Simulation summary

When a Ta-for-Ti substitution (TaTi) in rutile titanium dioxide (charge 0, spin 1/2, about C2v symmetry, nucleus: Ti with 6 O at 1.86 to 2.03 Å, 2.86 Å from the atom with the most spin, the lower in isotropic coupling's size of 2 such) is calculated with DD-PBE0 on HSE06 geometries (remark: hardly checked against measurements for such a metal; the defect's images may have set the spin's place; the orbital term is left out, and may be large), the dipolar hyperfine constant T for ⁴⁷Ti (A∥ = a_iso + 2T) is -1.48 MHz.